Calculated properties

## Li₃Ga (Fm3̄m)
MACE-MPA-0 (machine-learned potential) results
incompressibility: 22 GPa

## Cd₃Se₂Te (P3m1)
r2SCAN meta-GGA results
average volume per atom: 31 Å3/atom